## Mn2Fe2Co3 (space group I4/mmm)
PET-OMat-S (machine-learned potential) results
shear modulus (VRH average): 74.25 GPa
Hill-averaged Young's modulus: 194.5 GPa
elastic modulus C11: 223.4 GPa
elastic modulus C12: 140.9 GPa
elastic modulus C13: 149.1 GPa
elastic modulus C33: 210.2 GPa

## TaNb7N12 (space group Pm)
PET-OMAD-S (machine-learned potential) results
shear modulus (VRH average): 154.0 GPa
Hill-averaged Young's modulus: 396.5 GPa
highest zone-center phonon frequency of the computed cell: 726.8 cm-1
VRH Poisson's ratio: 0.288
polycrystalline longitudinal sound velocity: 7.817 km/s
polycrystalline shear wave velocity: 4.268 km/s

## Zr6IrCu5 (space group Cmmm)
PET-OMat-S (machine-learned potential) results
shear modulus (VRH average): 30.21 GPa
Hill-averaged Young's modulus: 83.87 GPa
VRH Poisson's ratio: 0.388
polycrystalline longitudinal sound velocity: 4.448 km/s
polycrystalline shear wave velocity: 1.903 km/s
Debye characteristic temperature from elastic data: 246.5 K

## Cd2Hg2SeTe3 (space group Pm)
PBEsol results
shear modulus (VRH average): 13.77 GPa
Hill-averaged Young's modulus: 37.36 GPa
VRH Poisson's ratio: 0.356

## La2ScTiO6 (space group P21/c)
MACE-MPA-0 (machine-learned potential) results
shear modulus (VRH average): 62.67 GPa
Hill-averaged Young's modulus: 165.3 GPa
VRH Poisson's ratio: 0.319
polycrystalline longitudinal sound velocity: 6.279 km/s
polycrystalline shear wave velocity: 3.237 km/s
Debye characteristic temperature from elastic data: 459.5 K

## Pd2AuSn4 (space group C2/m)
PET-OMat-S (machine-learned potential) results
shear modulus (VRH average): 16.37 GPa
Hill-averaged Young's modulus: 45.70 GPa
VRH Poisson's ratio: 0.396
polycrystalline longitudinal sound velocity: 3.207 km/s
polycrystalline shear wave velocity: 1.333 km/s
Debye characteristic temperature from elastic data: 158.4 K

## Al4Te3S (space group Pm-3m)
PET-OMat-S (machine-learned potential) results
shear modulus (VRH average): 24.82 GPa
Hill-averaged Young's modulus: 63.33 GPa
highest zone-center phonon frequency of the computed cell: 216.8 cm-1
VRH Poisson's ratio: 0.276
polycrystalline longitudinal sound velocity: 4.181 km/s
polycrystalline shear wave velocity: 2.325 km/s

## W2S3Te (space group R3m)
PET-MAD-S 1.6+D3(BJ) (machine-learned potential) results
shear modulus (VRH average): 33.63 GPa
Hill-averaged Young's modulus: 84.37 GPa
VRH Poisson's ratio: 0.254